H4N2Sr (0 0 1) [I4_1/amd], 8.2-Å-thick slab / DFT-HSE06 / extent of the slab's atomic coordinates along the surface normal 6.541 Å / shortest interatomic distance 1.021 Å
Ag2Cu2In (10-11) [R-3m], 5.0-Å-thick slab / DFT-HSE06 / workfunction 4.14 eV
C2Nb2Zr, (100) film, roughly 10 angstroms thick, using the ordered phase's crystallographic axes / v2-sregTM / calculated VBM–CBM gap 0.00 eV
δ′-NbN [P63/mmc], Se substituting for N, 1 in 18 / DFT-PBEsol / substitutional energy 5.64 eV